## [Rh(cyclo-CCHCHCHCH)(CH$_{2}$CHCHCH$_{2}$)] adsorbed on the (100) surface of rhodium
rev-vdW-DF2 results
remark: an adsorbate's ring lies on the surface, and has nearly left its metal
shortest rhodium-rhodium bond from adsorbate to surface: 2.54 angstrom
nearest surface Rh distance from adsorbate C: 2.06 angstrom
max. C-C bond length (adsorbate): 1.49 angstrom
longest Rh–C bond in the adsorbed species: 2.16 angstrom